With rev-vdW-DF2, we obtain for ring-C6 adsorbed on Ir(211) (ring-C6: a ring of bare carbon atoms) a shortest C–Ir bond length between adsorbate and surface of 1.94 Å and a maximum C–C bond distance in the adsorbate of 1.50 Å.